Simulation summary

a regular Si-O bond near the interface of amorphous SiO2 on β-Ga2O3(-201) (1.7 Å into the amorphous SiO2 from interface 1, total charge 0, reaction: Si-O + H2O → Si-OH + H-O) was studied in r2SCAN + harmonic transition-state theory (remark: one path at one site in one model; the bonds that change differ from those named; only H's modes are counted, with one too many at the saddle; no tunnelling; not checked against measurements), where its kinetic isotope effect on the reverse rate, hydrogen over deuterium (at 125 °C) equals 0.5 and its kinetic isotope effect on the reverse rate, hydrogen over deuterium (at 400 °C) equals 0.7. Within r2SCAN + harmonic transition-state theory, an undercoordinated In with one dangling bond, two bonds to P and one to O near the interface of Al2O3-capped, In-terminated InP(001) (0.4 Å into the InP from interface 2, the lower cation-terminated (001) face of InP against Al2O3, total charge +1, reaction: In-H → bare In + H in a nearby bond) (remark: one path at one site in one model; the bonds that change differ from those named; the products have a lower arrangement; only H's modes are counted; no tunnelling; not checked against measurements) is found to have a kinetic isotope effect on the reverse rate, hydrogen over deuterium (at 125 °C) of 2.0 and a kinetic isotope effect on the reverse rate, hydrogen over deuterium (at 400 °C) of 1.6. Within r2SCAN + harmonic transition-state theory, a Si dangling bond (backed by two O and one Si) near the interface of SiO2 on Si(111) (1.4 Å into the amorphous SiO2 from interface 1, total charge +1, reaction: Si-H → bare Si + H in a nearby bond) (remark: one path at one site in one model; only H's modes are counted; no tunnelling; the same calculation in HSE06 missed its lab check) is found to have a kinetic isotope effect on the reverse rate, hydrogen over deuterium (at 125 °C) of 2.5 and a kinetic isotope effect on the reverse rate, hydrogen over deuterium (at 400 °C) of 1.8.